## a bilayer of α-In2Se3-type Ga2S3 (fourfold side up) on α-In2Se3-type Ga2S3 (fourfold side down) in AbBcA AcBbA stacking, sites lettered from the bottom, anions in capitals
rev-vdW-DF2 results
remark: not checked against measurements; sensitive to the choice of valence shells
E − E(AbBcA BaCcB): 72.44 meV per unit cell
interlayer distance between facing atomic planes: 3.727 Å

## the 180° domain wall on (11-20) in wurtzite Zn0.667Mg0.333O, the armchair inversion boundary, one random arrangement of 240 sites
r2SCAN on r2SCAN+rVV10 geometries results
remark: not checked against measurements
domain wall energy: 178 mJ/m²
mean ΔE_DW,mig (flat wall, single step): 119 mJ/m²

## 4H-carborundum, aluminum-on-silicon substitution, 4H polytype, charge 0, spin 1/2, on the hexagonal site of Si, about C1 symmetry, nucleus: Si with 4 C at 1.85 to 1.90 Å, 1.85 Å from the atom with the most spin, mean of 2 alike
HSE06 results
remark: the cell is far too small for this state; sensitive to the k-mesh; the isotropic part lacks core polarization
weakest principal silicon-29 hyperfine coupling: 11.0 MHz
²⁹Si hyperfine parameter A_2 (principal values ordered by magnitude): 11.7 MHz
²⁹Si HF tensor principal value A_ii (largest in magnitude): 12.0 MHz

## gas-phase dissociative electron attachment e⁻ + EtSH → CH3CHSH⁻ + H, parent molecule: ethanethiol
CCSD(T)//ωB97X-D3(BJ) results
remark: not checked against measurements
thermodynamic threshold energy at 0 K: 3.45 eV

## the reaction NbI5* + SiI3* → NbI4* + SiI4* on Si-terminated NbSi2(10-12)
r2SCAN+rVV10//rev-vdW-DF2 results
remark: this method puts whole depositions too far uphill; the surface itself rearranges
reaction energy with each species adsorbed separately: -0.13 eV

## beta-Si3N4 (P63/m), interstitial N, charge -2, spin 1/2, about C1 symmetry, nucleus: Si with 5 N at 1.77 to 1.86 Å, 1.79 Å from the atom with the most spin
HSE06 results
remark: this charge is never the stable one; the isotropic part lacks core polarization
weakest principal silicon-29 hyperfine coupling: 35.5 MHz
²⁹Si hyperfine parameter A_2 (principal values ordered by magnitude): 44.1 MHz
²⁹Si HF tensor principal value A_ii (largest in magnitude): 47.4 MHz

## zinc-blende gallium monoarsenide, sodium-on-gallium substitution, charge state -2
HSE06 (partly with r2SCAN force constants) + T-matrix results
remark: not checked against measurements; the defect's scattering is probably a little low; a weak resonance can come from the cell's size
resonance frequency for phonon scattering: 1.5 THz

## H/Si(110) (H-capped everywhere but the reacting site), band of the Si-H stretch of SiH bonded to three Si (3 modes per cell) at the reacting site after the step BH3(g) → BH2* + H* (at two bonded surface atoms (bare Si and bare Si)), simulation cell of 1.3 nm²
rev-vdW-DF2 results
remark: the product may have lower forms
mean harmonic wavenumber weighted by IR intensity: 2082 cm^-1